Computed values

According to LAK on r2SCAN geometries, a Ga atom (bonded to 4 O; 3.69 Å from the defect) at interstitial H (charge -1; as a hydroxyl; nearest metals Ga at 2.3 Å, Ga at 2.6 Å, In at 2.9 Å, Ga at 2.9 Å and Zn at 3.0 Å) in amorphous InGaZnO4 generated with a cooling rate of 270 K/ps (remark: such values missed their lab check; a learned potential made the glass; metals trap two of the electrons, and in HSE06 such forms are almost never as stable as charge +1; includes a lasting rearrangement of the glass) has a quadrupole coupling C_Q of ⁷¹Ga of 15.9 MHz.